Simulation summary

compound & space group & functional & remark & result \\
\hline
rock-salt YTe & Fm-3m & r2SCAN+rVV10 & - & unscreened plasma energy of free electrons 5.89 eV; lowest plasmon 16.10 eV; plasmonic quality −ε1/ε2 at 633 nm 0.82; sunlight absorbed by an opaque piece 41 %; daylight through a 10 nm film 77 %; mean interband ε2 from 800 to 2500 nm 2.0 \\
La2Pt3Sb & Fmmm & r2SCAN meta-GGA & - & states at the Fermi level 0.22 per eV per atom \\
UPd2Ga & Pnma & r2SCAN meta-GGA & - & largest spin moment within a sphere 2.46 μB; best other order less best altermagnet -8.4 meV per magnetic atom \\
Ba3TaN3Cl2 & P6_3cm & r2SCAN meta-GGA & - & energy above hull 0.0 meV/atom; cohesive energy 5.33 eV/atom; density 5.57 g/cm³; formation energy with spin-orbit coupling -1.877 eV/atom \\
Y3Cu2Ag4 & C2/m & r2SCAN meta-GGA & - & elastic constant (C46) 0.1 GPa \\
Li2CrHf2S6 & C2/m & r2SCAN meta-GGA & - & electron mass (along b) 0.54 m_e; electron mass (at 9° from [101]) 0.96 m_e; electron mass (at 7° from [10−1]) 2.8 m_e \\
MgIrPdZn & F-43m & r2SCAN meta-GGA & - & states at the Fermi level per eV per atom of its element (Ir 5d) 0.64; states at the Fermi level per eV per atom of its element (Pd 4d) 0.25; states at the Fermi level per eV per atom of its element (Zn 3d) 0.011 \\
Ba2CuGe2Si & Fmmm & r2SCAN meta-GGA & metallic, and in good metals electrons carry most of the heat & bulk over shear modulus 1.33; longitudinal sound speed 4.48 km/s; transverse sound speed 2.74 km/s; mean sound speed 3.03 km/s; Debye temperature 303 K; minimum lattice thermal conductivity 0.63 W/(m K) \\
MgIn2Se4 & Fd-3m & r2SCAN+rVV10 & - & elastic constant (C11) 75.3 GPa; elastic constant (C12) 54.2 GPa; elastic constant (C44) 33.9 GPa \\
Y2(CO3)2(C2O4)·2H2O & Cmcm & r2SCAN+rVV10 & - & hole mass (along b) 3.4 m_e; hole mass (along c) 3.4 m_e \\
Rb2KAlAs2 & Ibam & r2SCAN+rVV10 & - & quadrupole coupling size (K) 5.89 MHz; highest NQR line (K) 2.99 MHz; field gradient Vzz (Al) 0.167 ×10²¹ V/m²; field gradient's asymmetry (Al) 0.81; quadrupole coupling size (Al) 0.592 MHz; highest NQR line (Al) 0.161 MHz \\
Hf4AlC2Bi & P-6m2 & r2SCAN meta-GGA & - & colour CIELAB (L*) 77; colour CIELAB (a*) -3; colour CIELAB (b*) 9; colour CIELAB (C*) 10 \\
TlAg2MnCl6 & P1 & r2SCAN meta-GGA & - & mean spins with what they induce (Mn) 4.02 μB \\
CsScSnF6 & P3 & r2SCAN meta-GGA & - & energy of formation -3.34 eV/atom \\
C15H13NO5S & P-1 & r2SCAN+rVV10 & - & electrons per atom (filled shells, N 2p) 1.9; band centre from the valence band top (filled shells, N 2p) -8.50 eV; electrons per atom (filled shells, S 3p) 2.7; band centre from the valence band top (filled shells, S 3p) -5.07 eV \\
FeThCl6 & C2/c & r2SCAN+U+rVV10 & - & energy above hull 76 meV/atom; density 3.71 g/cm³; formation energy with spin-orbit coupling -1.942 eV/atom \\